{"formula": "La2Sn0.2Zr1.8O7", "sg": "Fd-3m", "case": "random alloy", "xc": "r2SCAN", "mean atomic volume [Å³/atom]": 14}
{"formula": "RbSm3F10", "sg": "Fm-3m", "case": "(111) surface, ending in 3 F over 3 F and RbSm3, from the bulk band edges", "xc": "r2SCAN", "remark": "4f levels left out", "valence band maximum below the vacuum level [eV]": 8.8}
{"formula": "Pb3ZrTi2O9", "sg": "Pmm2", "case": "(010) surface, ending in half a plane of PbO over TiO2, PbO and ZrO2", "xc": "r2SCAN", "mean tensile surface stress (τ_11 + τ_22)/2 [N/m]": 1.4}
{"formula": "Mo3CoB3", "sg": "Cmcm", "case": "(130)-oriented surface, outermost layer 2 B, subsurface Mo2B", "xc": "r2SCAN", "mean tensile surface stress (τ_11 + τ_22)/2 [N/m]": 3.8}
{"formula": "Ga2O3", "sg": "Pbcn", "case": "N-on-O substitution, 8d site (0.15, 0.39, 0.4)", "xc": "r2SCAN with HSE06 band edges", "remark": "further charges may be stable", "N_unpaired (q = +3)": 0.00, "N_unpaired (q = +2)": 1, "N_unpaired (q = +1)": 0.00, "N_unpaired (q = 0)": 1, "N_unpaired (q = -1)": 0.00}
{"formula": "MnCoGe", "sg": "P3m1", "case": "(0001) surface, ending in Ge over Co, Mn and Ge and, on the other side, ending in Mn over Co", "xc": "r2SCAN", "mean E_surf [J/m2]": 1.32, "half the trace of the mean surface stress tensor (tensile positive) [N/m]": 0.0}
{"formula": "Zr2CoH5", "sg": "P4/ncc", "case": "(211) surface, ending in H over H and H", "xc": "r2SCAN", "mean tensile surface stress (τ_11 + τ_22)/2 [N/m]": 1.9}
{"formula": "baddeleyite-type HfO2", "case": "complex formed by a Ca-on-Hf substitution and a N-on-O substitution", "xc": "r2SCAN", "remark": "the host may rearrange around N_O(+3)", "binding energy (energy released on pairing) for Ca(Hf) (q = -2) + N(O) (q = +3) → (Ca(Hf)-N(O)) (q = +1) [eV]": 2.34}